1. KAuSe in Cmcm, (010) surface plane, film thickness 4.1 Å: optPBE-vdW ionization potential 3.88 eV
2. InMnF3 in Ama2, (100) surface, 8.1 Å film: BEEF-vdW (remark: not the ground state) ionization potential 5.39 eV
3. zinc silicate in I-42m, (101) surface plane, film thickness 8.1 Å: SCAN ionization potential 7.32 eV
4. germanium phosphide in R-3m, 2D form, layer count 1: MS1 ionization potential 6.00 eV
5. ordered CdS0.5Se0.5 in P3m1, (11-20) surface plane, film thickness 6.3 Å: HSE06@PBE ionization potential 6.54 eV
6. beta-lead dioxide, (001) surface plane, film thickness 6.8 Å: GGA-PBEsol ionization potential 6.84 eV
7. InAlAsSb in Pmn21, (100) surface, 10.8 Å film: HSE06 ionization potential 5.36 eV
8. AcPtI, 2D form: GGA-PBEsol ionization potential 4.77 eV